scandium monosilicide (ScSi) in Cmcm, No. 63, 0.2 at.% excess Sc | r2SCAN + transition-state theory with r2SCAN vibrations (remark: this method missed its lab check on diffusion in compounds; a lower path may exist) | Arrhenius activation energy of the a-axis net-transport diffusion coefficient (not the tracer one) of Sc at 300 °C 3.31 eV | log10 of the mass-transport (non-tracer) diffusion coefficient of Sc along the a axis in cm²/s at 100 °C -47.4 | log10 of the mass-transport (non-tracer) diffusion coefficient of Sc along the a axis in cm²/s at 300 °C -31.8 | log10 of the mass-transport (non-tracer) diffusion coefficient of Sc along the a axis in cm²/s at 400 °C -27.5 | Arrhenius prefactor of the a-axis net-transport (non-tracer) diffusivity of Sc 0.002 cm²/s | activation volume for net-transport (non-tracer) diffusion of Sc along the a axis 0.90 atomic volumes